YMgAl (P-62m) by r²SCAN → plasma energy 1.82 eV, root-mean-square Fermi velocity 4.32 ×10⁵ m/s, ρ0λ product 67.2 ×10⁻¹⁶ Ω m², smallest principal plasma frequency 1.44 eV, maximum plasma frequency 2.40 eV, electrical resistivity times electron mean free path (ρ·λ) for transport along the best axis 40.2 ×10⁻¹⁶ Ω m²
Ni5AuGa4 intermetallic (P4/mmm) by r²SCAN → plasma energy 6.15 eV, root-mean-square Fermi velocity 6.32 ×10⁵ m/s, ρ0λ product 8.46 ×10⁻¹⁶ Ω m², smallest principal plasma frequency 5.70 eV, maximum plasma frequency 6.37 eV, electrical resistivity times electron mean free path (ρ·λ) for transport along the best axis 7.78 ×10⁻¹⁶ Ω m²
Cu2Ge (copper germanide) (P4/nmm) by r²SCAN → plasma energy 8.10 eV, root-mean-square Fermi velocity 10.0 ×10⁵ m/s, ρ0λ product 7.77 ×10⁻¹⁶ Ω m², smallest principal plasma frequency 7.15 eV, maximum plasma frequency 8.53 eV, electrical resistivity times electron mean free path (ρ·λ) for transport along the best axis 7.05 ×10⁻¹⁶ Ω m²
Y4Sc intermetallic (I4/mmm) by r²SCAN → plasma energy 2.73 eV, root-mean-square Fermi velocity 3.02 ×10⁵ m/s, ρ0λ product 21.1 ×10⁻¹⁶ Ω m², smallest principal plasma frequency 1.24 eV, maximum plasma frequency 3.22 eV, electrical resistivity times electron mean free path (ρ·λ) for transport along the best axis 15.1 ×10⁻¹⁶ Ω m²
CaPd4GaSn2 (R-3m) by r²SCAN → plasma energy 5.90 eV, root-mean-square Fermi velocity 8.23 ×10⁵ m/s, ρ0λ product 11.9 ×10⁻¹⁶ Ω m², smallest principal plasma frequency 4.52 eV, maximum plasma frequency 6.48 eV, electrical resistivity times electron mean free path (ρ·λ) for transport along the best axis 10.0 ×10⁻¹⁶ Ω m²
Sc2ZrPdO (P4/mmm) by r²SCAN → plasma energy 3.77 eV, root-mean-square Fermi velocity 3.17 ×10⁵ m/s, ρ0λ product 12.5 ×10⁻¹⁶ Ω m², smallest principal plasma frequency 3.76 eV, maximum plasma frequency 3.78 eV, electrical resistivity times electron mean free path (ρ·λ) for transport along the best axis 12.1 ×10⁻¹⁶ Ω m²
SrLa2Ag2 (Cmcm) by r²SCAN → plasma energy 2.75 eV, root-mean-square Fermi velocity 2.99 ×10⁵ m/s, ρ0λ product 21.2 ×10⁻¹⁶ Ω m², smallest principal plasma frequency 1.97 eV, maximum plasma frequency 3.23 eV, electrical resistivity times electron mean free path (ρ·λ) for transport along the best axis 16.9 ×10⁻¹⁶ Ω m²
V2Ru5Ir intermetallic (Amm2) by r²SCAN → plasma energy 4.88 eV, root-mean-square Fermi velocity 3.48 ×10⁵ m/s, ρ0λ product 7.86 ×10⁻¹⁶ Ω m², smallest principal plasma frequency 4.28 eV, maximum plasma frequency 5.80 eV, electrical resistivity times electron mean free path (ρ·λ) for transport along the best axis 5.46 ×10⁻¹⁶ Ω m²
Pd3HgH (palladium mercury hydride) (Pm-3m) by r²SCAN → plasma energy 5.27 eV, root-mean-square Fermi velocity 4.77 ×10⁵ m/s, ρ0λ product 10.4 ×10⁻¹⁶ Ω m²
Sc2ZnSn2 intermetallic (P4/mbm) by r²SCAN → plasma energy 2.71 eV, root-mean-square Fermi velocity 4.04 ×10⁵ m/s, ρ0λ product 29.5 ×10⁻¹⁶ Ω m², smallest principal plasma frequency 2.25 eV, maximum plasma frequency 2.91 eV, electrical resistivity times electron mean free path (ρ·λ) for transport along the best axis 27.5 ×10⁻¹⁶ Ω m²
MgIn intermetallic (Pmma) by r²SCAN → plasma energy 8.49 eV, root-mean-square Fermi velocity 13.5 ×10⁵ m/s, ρ0λ product 9.81 ×10⁻¹⁶ Ω m², smallest principal plasma frequency 8.19 eV, maximum plasma frequency 8.69 eV, electrical resistivity times electron mean free path (ρ·λ) for transport along the best axis 9.42 ×10⁻¹⁶ Ω m²
Zr6RuGe2 (zirconium ruthenium germanide) (P-62m) by r²SCAN → plasma energy 3.10 eV, root-mean-square Fermi velocity 2.51 ×10⁵ m/s, ρ0λ product 14.0 ×10⁻¹⁶ Ω m², smallest principal plasma frequency 2.62 eV, maximum plasma frequency 3.89 eV, electrical resistivity times electron mean free path (ρ·λ) for transport along the best axis 9.42 ×10⁻¹⁶ Ω m²
Ba2InSi (barium indium silicide) (Amm2) by r²SCAN → plasma energy 1.81 eV, root-mean-square Fermi velocity 2.99 ×10⁵ m/s, ρ0λ product 46.2 ×10⁻¹⁶ Ω m², smallest principal plasma frequency 1.04 eV, maximum plasma frequency 2.21 eV, electrical resistivity times electron mean free path (ρ·λ) for transport along the best axis 31.9 ×10⁻¹⁶ Ω m²
NbVCr intermetallic (Imma) by r²SCAN → plasma energy 4.06 eV, root-mean-square Fermi velocity 4.53 ×10⁵ m/s, ρ0λ product 14.4 ×10⁻¹⁶ Ω m², smallest principal plasma frequency 3.83 eV, maximum plasma frequency 4.35 eV, electrical resistivity times electron mean free path (ρ·λ) for transport along the best axis 12.6 ×10⁻¹⁶ Ω m²
Ti6AlC4 (Cmcm) by r²SCAN → plasma energy 3.13 eV, root-mean-square Fermi velocity 3.31 ×10⁵ m/s, ρ0λ product 17.7 ×10⁻¹⁶ Ω m², smallest principal plasma frequency 2.56 eV, maximum plasma frequency 3.91 eV, electrical resistivity times electron mean free path (ρ·λ) for transport along the best axis 12.1 ×10⁻¹⁶ Ω m²
Mg4RhGe (magnesium rhodium germanide) (C2/c) by r²SCAN → plasma energy 3.10 eV, root-mean-square Fermi velocity 4.33 ×10⁵ m/s, ρ0λ product 23.6 ×10⁻¹⁶ Ω m², smallest principal plasma frequency 2.77 eV, maximum plasma frequency 3.32 eV, electrical resistivity times electron mean free path (ρ·λ) for transport along the best axis 20.6 ×10⁻¹⁶ Ω m²
Pb2PtPuO6 (lead platinum plutonium oxide) (C2/m) by r²SCAN+U → plasma energy 0.50 eV, root-mean-square Fermi velocity 1.34 ×10⁵ m/s, ρ0λ product 290 ×10⁻¹⁶ Ω m², smallest principal plasma frequency 0.21 eV, maximum plasma frequency 0.73 eV, electrical resistivity times electron mean free path (ρ·λ) for transport along the best axis 150 ×10⁻¹⁶ Ω m²
La2Ni4Ga3Ge (lanthanum nickel gallium germanide) (P-4m2) by r²SCAN → plasma energy 3.87 eV, root-mean-square Fermi velocity 3.86 ×10⁵ m/s, ρ0λ product 13.4 ×10⁻¹⁶ Ω m², smallest principal plasma frequency 2.73 eV, maximum plasma frequency 4.32 eV, electrical resistivity times electron mean free path (ρ·λ) for transport along the best axis 10.7 ×10⁻¹⁶ Ω m²
TiNiAs2 (titanium nickel arsenide) (Pnma) by r²SCAN → plasma energy 2.93 eV, root-mean-square Fermi velocity 3.19 ×10⁵ m/s, ρ0λ product 19.2 ×10⁻¹⁶ Ω m², smallest principal plasma frequency 2.31 eV, maximum plasma frequency 3.70 eV, electrical resistivity times electron mean free path (ρ·λ) for transport along the best axis 13.1 ×10⁻¹⁶ Ω m²
Cs(Cl2)(NO3)2 (P-1) by r²SCAN → plasma energy 0.33 eV, root-mean-square Fermi velocity 0.44 ×10⁵ m/s, ρ0λ product 226 ×10⁻¹⁶ Ω m², smallest principal plasma frequency 0.06 eV, maximum plasma frequency 0.47 eV, electrical resistivity times electron mean free path (ρ·λ) for transport along the best axis 112 ×10⁻¹⁶ Ω m²
Ag5Au6Sn intermetallic (Immm) by r²SCAN → plasma energy 6.84 eV, root-mean-square Fermi velocity 10.8 ×10⁵ m/s, ρ0λ product 11.7 ×10⁻¹⁶ Ω m², smallest principal plasma frequency 6.72 eV, maximum plasma frequency 6.95 eV, electrical resistivity times electron mean free path (ρ·λ) for transport along the best axis 11.0 ×10⁻¹⁶ Ω m²
MAX-phase niobium germanium carbide by r²SCAN → plasma energy 4.63 eV, root-mean-square Fermi velocity 6.03 ×10⁵ m/s, ρ0λ product 14.8 ×10⁻¹⁶ Ω m², smallest principal plasma frequency 4.33 eV, maximum plasma frequency 5.16 eV, electrical resistivity times electron mean free path (ρ·λ) for transport along the best axis 12.1 ×10⁻¹⁶ Ω m²
Mg5Pd6In intermetallic (Immm) by r²SCAN → plasma energy 6.45 eV, root-mean-square Fermi velocity 8.32 ×10⁵ m/s, ρ0λ product 10.4 ×10⁻¹⁶ Ω m², smallest principal plasma frequency 5.77 eV, maximum plasma frequency 7.01 eV, electrical resistivity times electron mean free path (ρ·λ) for transport along the best axis 9.21 ×10⁻¹⁶ Ω m²
La6Mg5Zn intermetallic (Cmmm) by r²SCAN → plasma energy 2.80 eV, root-mean-square Fermi velocity 2.95 ×10⁵ m/s, ρ0λ product 20.6 ×10⁻¹⁶ Ω m², smallest principal plasma frequency 2.56 eV, maximum plasma frequency 3.18 eV, electrical resistivity times electron mean free path (ρ·λ) for transport along the best axis 18.3 ×10⁻¹⁶ Ω m²
Pd8AlGe2 (palladium aluminum germanide) (Immm) by r²SCAN → plasma energy 4.64 eV, root-mean-square Fermi velocity 6.50 ×10⁵ m/s, ρ0λ product 15.9 ×10⁻¹⁶ Ω m², smallest principal plasma frequency 4.25 eV, maximum plasma frequency 5.20 eV, electrical resistivity times electron mean free path (ρ·λ) for transport along the best axis 13.1 ×10⁻¹⁶ Ω m²
Ca2La2PdPt2 intermetallic (C2/m) by r²SCAN → plasma energy 2.86 eV, root-mean-square Fermi velocity 4.16 ×10⁵ m/s, ρ0λ product 27.1 ×10⁻¹⁶ Ω m², smallest principal plasma frequency 2.48 eV, maximum plasma frequency 3.31 eV, electrical resistivity times electron mean free path (ρ·λ) for transport along the best axis 20.6 ×10⁻¹⁶ Ω m²
Ba2NiPt6Si (barium nickel platinum silicide) (R-3m) by r²SCAN → plasma energy 2.54 eV, root-mean-square Fermi velocity 3.71 ×10⁵ m/s, ρ0λ product 30.8 ×10⁻¹⁶ Ω m², smallest principal plasma frequency 1.11 eV, maximum plasma frequency 3.01 eV, electrical resistivity times electron mean free path (ρ·λ) for transport along the best axis 22.8 ×10⁻¹⁶ Ω m²
Ca3CuIn3Sn2 intermetallic (P-62m) by r²SCAN → plasma energy 3.23 eV, root-mean-square Fermi velocity 6.87 ×10⁵ m/s, ρ0λ product 34.1 ×10⁻¹⁶ Ω m², smallest principal plasma frequency 3.06 eV, maximum plasma frequency 3.54 eV, electrical resistivity times electron mean free path (ρ·λ) for transport along the best axis 26.1 ×10⁻¹⁶ Ω m²
SrScBi2 intermetallic (R-3m) by r²SCAN+rVV10 → plasma energy 3.28 eV, root-mean-square Fermi velocity 5.03 ×10⁵ m/s, ρ0λ product 24.7 ×10⁻¹⁶ Ω m², smallest principal plasma frequency 2.64 eV, maximum plasma frequency 3.56 eV, electrical resistivity times electron mean free path (ρ·λ) for transport along the best axis 21.1 ×10⁻¹⁶ Ω m²
Y3FeCo6Ni2 intermetallic (R-3m) by r²SCAN → plasma energy 3.31 eV, root-mean-square Fermi velocity 2.82 ×10⁵ m/s, ρ0λ product 14.8 ×10⁻¹⁶ Ω m², smallest principal plasma frequency 3.07 eV, maximum plasma frequency 3.75 eV, electrical resistivity times electron mean free path (ρ·λ) for transport along the best axis 12.3 ×10⁻¹⁶ Ω m²
MgPt4CuAl2 intermetallic (R-3m) by r²SCAN → plasma energy 6.91 eV, root-mean-square Fermi velocity 8.06 ×10⁵ m/s, ρ0λ product 8.54 ×10⁻¹⁶ Ω m², smallest principal plasma frequency 6.47 eV, maximum plasma frequency 7.12 eV, electrical resistivity times electron mean free path (ρ·λ) for transport along the best axis 8.15 ×10⁻¹⁶ Ω m²
YNiB4 (yttrium nickel boride) (Pbam) by r²SCAN → plasma energy 3.16 eV, root-mean-square Fermi velocity 3.63 ×10⁵ m/s, ρ0λ product 18.9 ×10⁻¹⁶ Ω m², smallest principal plasma frequency 2.19 eV, maximum plasma frequency 4.07 eV, electrical resistivity times electron mean free path (ρ·λ) for transport along the best axis 11.9 ×10⁻¹⁶ Ω m²